With HSE06 ΔSCF, we obtain for a Ga atom (bonded to 2 O at 1.78 to 1.95 Å and 2 N at 1.92 to 1.93 Å; 2.0 Å from the defect's centre; 0.7 Å into the GaN from the interface at the Ga face (0001) of GaN) at an N vacancy (charge -1; 1.3 Å into the GaN from the interface at the Ga face (0001) of GaN) in a stack of SiO2 on the polar faces of GaN (remark: atoms' shifts narrowly missed their lab check; one small model of the interface; atoms move off their sites) a core-level Ga 2p binding-energy shift (relative to the same atom without the defect) of -0.30 eV.

Calculations on antisite nitrogen on the oxygen sublattice next to an oxygen vacancy defect in Si2N2O (Cmc21) (lowest-energy configuration for each charge state) with DFT-HSE06 (remark: not checked against measurements) yield a lowest principal value of the elastic dipole (positive if it expands the crystal) (charge -1, Fermi level at the valence band top) of -8.8 eV, a middle principal value of the elastic dipole (positive if it expands the crystal) (charge -1, Fermi level at the valence band top) of -5.4 eV and a highest principal value of the elastic dipole (positive if it expands the crystal) (charge -1, Fermi level at the valence band top) of -0.7 eV.

With transition-state theory with Eckart tunneling on CCSD(T)//ωB97X-D3(BJ), we obtain for the formation of SiH2Cl and GeH3Cl from SiH2Cl2 and GeH3 via gas-phase abstraction (remark: this method's rates of abstraction were about tenfold off measurements; its basis overbinds saddles with such heavy atoms, so the barrier is probably too low) a log10 of the rate constant in cm³ molecule⁻¹ s⁻¹ (100 °C, high-pressure limit) of -28.1, a log10 of the rate constant in cm³ molecule⁻¹ s⁻¹ (200 °C, high-pressure limit) of -25.0, a log10 of the rate constant in cm³ molecule⁻¹ s⁻¹ (300 °C, high-pressure limit) of -22.9 and a log10 of the rate constant in cm³ molecule⁻¹ s⁻¹ (400 °C, high-pressure limit) of -21.4.

Calculations on P migration by the interstitial mechanism in IrSi (Pnma) (at rest P takes a site of Si and pushes that atom out, in the fastest direction, along [010], under 1 bar each of PH3 and H2, as if the solution stayed dilute and no compound formed) with r2SCAN+rVV10 + harmonic transition-state theory on rescaled r2SCAN geometries and vibrations (remark: not checked against measurements; the lowest interstitial has a host atom off its site, which may take a high barrier to reach; in the undisturbed crystal it would dissolve less, bind to vacancies more strongly and perhaps move faster; one saddle of the network is mostly a move of host atoms, with an assumed prefactor; one hop wasn't confirmed by a DFT saddle, so a barrier may be higher) yield a log10 of the permeability in atoms/(m s) (100 °C) of -19.3, a log10 of the permeability in atoms/(m s) (400 °C) of -0.6 and a log10 of the permeability in atoms/(m s) (800 °C) of 8.1.

With rev-vdW-DF2, we obtain for a bilayer of α-In2Se3-type Al2Se3 (fourfold side down) in AbBcA BcCaB stacking (stacking listed bottom to top, anions in uppercase) (remark: not checked against measurements; rough, as the gap is nearly or fully closed) a valence band maximum relative to the vacuum above of -6.631 eV and a conduction band minimum relative to the vacuum above of -6.538 eV.

Calculations on HfS2:Nb (space group P-3m1) with Nb substituting 11.1% of Hf, [Nb_Hf] = 1.7×10²¹ cm⁻³ (layered bulk crystal, periodic neutral dopants, pristine r2SCAN+rVV10 cell, no SOC) with HSE06 on r2SCAN+rVV10 geometries (remark: not checked against measurements; its carriers are neither clearly free nor bound; the conduction band edge is ill-defined) yield a shift on doping of the lowest level into which the conduction band edge splits (majority spin) of -0.806 eV, a spectral weight of the lowest level into which the conduction band edge splits (majority spin) of 45 %, a shift on doping of the second-lowest level into which the conduction band edge splits (majority spin) of 0.016 eV, a spectral weight of the second-lowest level into which the conduction band edge splits (majority spin) of 19 %, a shift on doping of the third-lowest level into which the conduction band edge splits (majority spin) of 0.375 eV and a spectral weight of the third-lowest level into which the conduction band edge splits (majority spin) of 33 %.

Calculations on a free-standing (001) film of 6 cation layers cut from tetragonal (P42/nmc) HfO2 (indexed on a 3.6 × 3.6 × 5.2 Å cell, with 1 HF taken up on each face per 25 Å² cell) with LDA on r2SCAN+rVV10 geometries (remark: not checked against measurements; the film left that phase as it relaxed, and what it became depends on the search; the bare film is only metastable) yield an energy change from the bare film (per HF taken up, negative if favorable) of -3.177 eV.

Calculations on an O atom (bonded to 1 In, 1 Ga and 1 Zn; 3.06 Å from the defect) at an O vacancy (charge 0; the missing O was bonded to 2 In, 1 Ga and 1 Zn; nearest metals In at 1.9 Å, Ga at 2.2 Å, Zn at 2.4 Å, In at 2.8 Å and Ga at 3.5 Å) in amorphous indium gallium zinc oxide with an atomic ratio of In:Ga:Zn = 2:3:1 with LAK on r2SCAN geometries (remark: such values missed their lab check; a learned potential made the glass) yield a quadrupole coupling C_Q of ¹⁷O of 4.12 MHz.

With harmonic transition-state theory on r2SCAN+rVV10//rev-vdW-DF2, we obtain for AlBrCl* dissociation to AlCl* + Br* on the (110) face of Al-terminated D0₂₃ (ZrAl3-type) ZrAl3 (remark: the same calculation in rev-vdW-DF2 missed its lab check on barriers) a log10 of the forward rate constant in s⁻¹ (200 °C) of 10.3, a log10 of the forward rate constant in s⁻¹ (300 °C) of 10.7, a log10 of the forward rate constant in s⁻¹ (400 °C) of 11.0 and a log10 of the backward rate constant in s⁻¹ (300 °C, per site at unit coverages) of 10.3.

Calculations on Eu-doped tetragonal (P42/nmc) ZrO2 with Eu on 12.5% of cation sites and compensating vacancies on 3.12% of O sites (cell and ions relaxed to zero stress, single Zr28Eu4O62 SQS cell) with DFT-PBEsol (remark: not checked against measurements) yield a shortest edge of the pseudocubic cell of 5.128 Å, a middle edge of the pseudocubic cell of 5.130 Å and a longest edge of the pseudocubic cell of 5.155 Å.

Calculations on a fluorine-on-oxygen substitution next to a hydrogen interstitial defect in zircon-type ZrSiO4 (charge 0, C1 symmetry, local vibrational mode: the 3rd highest of 4, in a phonon gap) with RPBE at r2SCAN's lattice (remark: its lab check passed, but had no case like this) yield a harmonic wavenumber of 816 cm-1.

With PBEsol on rescaled r2SCAN geometries, we obtain for a free-standing 1.7 nm thick (010) film of HfSi2 (Cmcm) (11 atomic layers, both faces Si-terminated and cut 2.10 Å above the next Hf layer) a density of states at the Fermi level of 0.378 states/(eV atom).

With DFT-r2SCAN, we obtain for sulfur substituting for cobalt at the coincidence interface between Si-terminated CoSi2(111) and N-terminated WC-type TaN(0001) (solute on an Co site, 1.9 Å from the interface, 0.86 nm²/solute, 7:12 matched surface cells, rotated 10.9°, TaN strained by -2.2%/-2.2%) (remark: not checked against measurements; an idealized interface, with no sites tried inside the TaN; a lower structure may exist; the clean interface may be only metastable) a segregation energy from a substitutional site in bulk CoSi2 (negative if bound) of -0.97 eV.

Calculations on the step along [0001] on the (10-10) surface of Co (P63/mmc) (unreconstructed, terrace ending in a close pair of planes, one layer high, from the vicinal (4-1-30) surface with terraces 8.6 Å wide, lowest-energy edge termination in PBEsol, whose least coordinated atom is Co with 7 neighbours) with DFT-PBEsol (remark: such dipoles came out smaller than the few measured ones) yield a step dipole moment per period (positive if it lowers the work function) of 0.196 D.

With HSE06 ΔSCF, we obtain for an N atom (bonded to 4 Ga at 1.94 to 1.96 Å; 3.2 Å from the defect's centre; 4.2 Å into the GaN from the interface at the Ga face (0001) of GaN) at an N vacancy (charge 0; spin moment 1 μB; 4.2 Å into the GaN from the interface at the Ga face (0001) of GaN) in a stack of pseudomorphic Al0.25Ga0.75N on GaN(0001) (remark: atoms' shifts narrowly missed their lab check; one small model of the interface; the alloy is an ordered stand-in; the mean of any spin-split line) a core-level N 1s binding-energy shift (relative to the mean line inside the GaN without the defect) of -0.11 eV.

Calculations on a free-standing (0001) film of 4 cation layers cut from hexagonal (P-3m1) La2O3 (indexed on a 3.9 × 3.9 × 6.1 Å cell, 2×2 cell, with 1 NH3 taken up on each face per 53 Å² cell) with r2SCAN on r2SCAN+rVV10 geometries (remark: not checked against measurements; sensitive to the arrangement of H) yield a magnitude of the difference between its faces' vacuum levels of 0.00 eV.

With DFT-HSE06, we obtain for a gallium-on-magnesium substitution next to a gallium-on-magnesium substitution in B1 MgO (lowest-energy configuration for each charge state) (remark: the pair may not be bound; not checked against measurements) a relaxation volume (charge -2, Fermi level at the valence band top) of 29.8 Å³, a relaxation volume (charge -2, Fermi level at the conduction band bottom) of 9.1 Å³, a slope of the formation energy with tensile biaxial strain in the (001) plane (charge -2, Fermi level at the valence band top, minimum over orientations) of -433 meV/%, a slope of the formation energy with tensile biaxial strain in the (001) plane (charge -2, Fermi level at the valence band top, maximum over orientations) of -418 meV/%, a slope of the formation energy with tensile strain under uniaxial stress along [110] (charge -2, Fermi level at the valence band top, minimum over orientations) of -254 meV/% and a slope of the formation energy with tensile strain under uniaxial stress along [110] (charge -2, Fermi level at the valence band top, maximum over orientations) of -159 meV/%.

Calculations on a free-standing 2.95 nm thick (001) film of NbAs (I41md) (20 atomic layers, unlike faces with the top one Nb-terminated, with 8.3 F atoms/nm² adsorbed in an ordered layer on the top face, 300 K, current along the more conductive in-plane <100> axis) with PBEsol on rescaled r2SCAN geometries (remark: not checked against measurements) yield a ballistic conductance per width (Fermi level shifted by -0.2 eV) of 14.2 G₀/nm, a ballistic conductance per width (Fermi level shifted by -0.1 eV) of 12.3 G₀/nm, a ballistic conductance per width (Fermi level shifted by +0.1 eV) of 6.25 G₀/nm and a ballistic conductance per width (Fermi level shifted by +0.2 eV) of 6.25 G₀/nm.

Calculations on an additional Cl atom in a-Ru70Ta30 (in one cell, at the highest saddle of the easiest endless path, with nearby atoms Ru 2.27, Ru 2.28, Ru 2.31, Ta 2.46, Ru 2.60, Ru 2.69, Ta 2.93 Å away, without zero-point energy) with DFT-r2SCAN (remark: not checked against measurements; an unconverged hop may be higher; for H in metallic glasses such barriers are mostly above the measured ones; a learned potential made the glass) yield an activation energy of permeation (per atom, from Cl2 gas) of 2.87 eV and an activation energy of diffusion of 1.98 eV.

With DFT-PBEsol, we obtain for the band of the bend of SiH bonded to three C (10 modes per cell) at the reacting site before the step Si-H* + Hf(NMe2)4 → Si-Hf(NMe2)3* + HNMe2 on 4H-SiC(0001), with one H on each top Si atom (1.0 nm² cell) a harmonic wavenumber (intensity-weighted mean) of 733 cm-1.

With ωB97X-D3(BJ), we obtain for the reactant complex of the gas-phase oxidative addition Rh(acac) + HBr → RhH(acac)Br (triplet; acac: acetylacetonate) (remark: a ground state's spin is unsure) an entropy at 298 K and 1 bar relative to the separated reactants of -131.3 J/(mol K).

With DFT-r2SCAN, we obtain for a Zn atom (bonded to 4 O; 2.66 Å from the defect) at an O vacancy holding one H (charge -1; as H on metal; the missing O was bonded to 3 In and 1 Zn; nearest metals In at 1.8 Å, In at 2.3 Å, Zn at 2.7 Å, In at 3.7 Å and In at 3.8 Å) in amorphous oxide of In and Zn in the atomic ratio 2:1 (remark: not checked against measurements; a learned potential made the glass; it may ionize in a larger cell; metals trap two of the electrons, and in HSE06 such forms are almost never as stable as charge +1; without the cell's charged background, about 0.2 eV higher per unit of positive charge; with the core hole its sign may differ) an initial-state Zn 1s binding-energy shift (relative to its element's mean in the defect-free film) of 0.61 eV and an initial-state Zn 1s binding-energy shift (relative to the same atom without the defect) of 0.37 eV.

With PBE0-D3(BJ) on r2SCAN+rVV10 geometries, we obtain for one Xe atom in a-GeS2 (single-cell bottleneck, center-to-nearest-atom distance 2.39 Å in the pristine glass, closest approach 3.21 Å between Xe and S) (remark: not checked against measurements; a learned potential made the glass; the top is approximate, as no saddle converged) a barrier to permeation (highest point of the easiest path through the glass, relative to the free gas) of 0.68 eV and a barrier to diffusion (highest point of the easiest path through the glass, relative to the lowest site) of 1.15 eV.

With r2SCAN on r2SCAN+rVV10 geometries, we obtain for a surface N atom (bonded to 2 Si, and to Ni of the adsorbate; 1.5 Å below the adsorbate-free surface's top heavy atom) beside the adsorbed product of the step N-H* + NiCp2 → N-Ni(C5H5)* + CpH on (0001) face of beta-Si3N4 bearing 6.0 NH2 and 6.0 NH species per square nanometre (θ = 0.67 nm⁻²) (remark: the product may have lower forms) a Bader charge of N (ground state) of -2.06 e and a Bader charge of N (with the core hole, counting its charge) of -1.61 e.